Compound & Space group & Theory & Electronic DOS in a window of about ±0.4 eV centered on the Fermi energy [states/eV per atom] \\
\hline
TaSiC2 & P3m1 & AM05 & 0.335 \\
pyrite-type iron ditelluride & Pa-3 & PBEsol & 0.363 \\